Computed values

In4Sc4Te7Se (space group #160); DFT-r2SCAN; alloy formation enthalpy from the R3m parent compounds ScInTe2 and ScInSe2: 2.680 meV per atom